Pr2ONI (space group I-4m2) was studied in r2SCAN, where its E_form equals -2.30 eV/atom.

NaBaBi (space group Pnma) was studied in HSE06+D3, where its E_form equals -0.97 eV/atom.

Within rev-vdW-DF2, AlIBr4Cl4 (space group P1) is found to have an E_form of -0.68 eV/atom.

HoCuS2 (space group Pnma) was studied in r2SCAN+rVV10, where its E_form equals -1.62 eV/atom.

Within r2SCAN+rVV10, skippenite (Bi2TeSe2) (space group R-3m) is found to have an E_form of -0.35 eV/atom. As measured, it has a formation enthalpy of -128 kJ/mol.

CaMg2Au4 (space group I4/mmm) was studied in r2SCAN, where its E_form equals -0.67 eV/atom.

Li2CaGeO4 (space group I-42m) was studied in HSE06, where its E_form equals -2.32 eV/atom.

CaIBr (space group P21/c) was studied in r2SCAN+rVV10, where its E_form equals -2.04 eV/atom.

Within r2SCAN, PrMgAu2 (space group P63/mmc) is found to have an E_form of -0.79 eV/atom.

TaNbSe2S4 (space group P21/m) was studied in r2SCAN+rVV10, where its E_form equals -0.89 eV/atom.

Hg4SiS6 (space group Cc) was studied in r2SCAN+rVV10, where its E_form equals -0.37 eV/atom.

BaAu2Al2 (space group I4/mmm) was studied in r2SCAN, where its E_form equals -0.67 eV/atom.

Within r2SCAN+rVV10, Cs3In2Br9 (space group P63/mmc) is found to have an E_form of -1.54 eV/atom.

ZnFe6O7 (space group C2) was studied in r2SCAN+U, where its E_form equals -1.45 eV/atom.

KVBr6 (space group R-3) was studied in r2SCAN+rVV10, where its E_form equals -1.04 eV/atom.

Within r2SCAN, PbFCl-type LaSeF (space group P4/nmm) is found to have an E_form of -3.35 eV/atom.

Within HSE06, Li3Zn3PS3 (space group Cmc21) is found to have an E_form of -0.91 eV/atom.

Within r2SCAN, NaIrS2 (space group P63/mmc) is found to have an E_form of -0.84 eV/atom.

Within r2SCAN+rVV10, orthorhombic Sb2Se3 (space group Pnma) is found to have an E_form of -0.29 eV/atom. Measurements on Sb2Se3 (Pnma) find a formation enthalpy of -128.7 kJ/mol (298.15 K).

ZrCoAl (space group P-62m) was studied in r2SCAN, where its E_form equals -0.51 eV/atom.

Within r2SCAN, Ca4Pd6Ge7 (space group Im-3m) is found to have an E_form of -0.69 eV/atom.

Within r2SCAN, SrPdBi (space group P63/mmc) is found to have an E_form of -0.80 eV/atom.

Within r2SCAN, RbTa(BO3)2 (space group R-3) is found to have an E_form of -2.77 eV/atom.

Within vdW-DF-cx, K4OBr2 (space group C2/m) is found to have an E_form of -1.50 eV/atom.